DFT results

crystal, case, theory, remark, result
bare a-InGaZnO4, "Zr atom (bonded to 4 Cl, and to 2 O of the surface) of intact adsorbed ZrCl4, 0.86 nm⁻² coverage", r²SCAN+rVV10, "one small patch, and a learned potential made the glass", Zr-Cl bond length (min) 2.35 Å; Zr-Cl bond length (max) 2.62 Å; shortest Zr–O bond length to the surface 2.01 Å; max. Zr-O bond length (adsorbate-substrate) 2.25 Å; z coordinate relative to the highest non-hydrogen atom of the slab without adsorbate 0.5 Å
Si0.5Ge0.5(100)-(2×1) with the dangling bond of every dimer atom saturated by one H, "Zr atom (bonded to 4 Cl and H) of intact adsorbed ZrCl4, 0.82 nm⁻² coverage", r²SCAN+rVV10, one random arrangement of the alloy, Zr-Cl bond length (min) 2.33 Å; Zr-Cl bond length (max) 2.35 Å; Zr–H bond length 2.35 Å; z coordinate relative to the highest non-hydrogen atom of the slab without adsorbate 3.1 Å
"bare CoSi2(111), ending in a Si-Co-Si trilayer", "Zr atom (in Cl3Zr; bonded to 3 Cl, and to 4 Si and 3 Co of the surface) of reacted ZrCl4 (split into Cl3Zr (on Co and Si) and Cl (on Co and Si)), coverage 0.91 per nm²", r²SCAN+rVV10, other products may be lower, Zr-Cl bond length (min) 2.35 Å; Zr-Cl bond length (max) 2.56 Å; shortest Zr–Si bond length to the surface 2.69 Å; max. Zr-Si bond length (adsorbate-substrate) 3.07 Å; shortest Zr–Co bond length to the surface 2.95 Å; max. Zr-Co bond length (adsorbate-substrate) 3.16 Å
amorphous SiO2 with a surface Si-CH3 density of 4.1 nm⁻², "Zr atom (bonded to 4 Cl, and to 2 O of the surface) of intact adsorbed ZrCl4, 0.69 nm⁻² coverage", r²SCAN+rVV10, "one small patch, and a learned potential made the glass; at best metastable, as a reacted form is lower", Zr-Cl bond length (min) 2.34 Å; Zr-Cl bond length (max) 2.41 Å; shortest Zr–O bond length to the surface 2.39 Å; max. Zr-O bond length (adsorbate-substrate) 2.45 Å; z coordinate relative to the highest non-hydrogen atom of the slab without adsorbate 0.5 Å